Crystal & Symmetry & Theory & Transverse speed of sound in a polycrystal [km/s] & Elastic Debye temperature [K] \\
\hline
ordered Sr0.5Ca0.5AgO2 & P-1 & SevenNet-l3i5 (machine-learned potential) & 2.478 & 334.7 \\
Bi2ScAlO6 & R3 & SevenNet-0 (machine-learned potential) & 2.562 & 365.0 \\